We ran r2SCAN+SOC on Cd_{Al} (3-fold site) in Hf2Al2Si2C5 (#160) (site fraction 1/8) and found that its density of states within about 0.4 eV of the Fermi level is 0.133 states/eV per atom.